Simulation summary

LDA run on Al4Co [I4/m, tetragonal] finished: theoretical band gap = 0.0 eV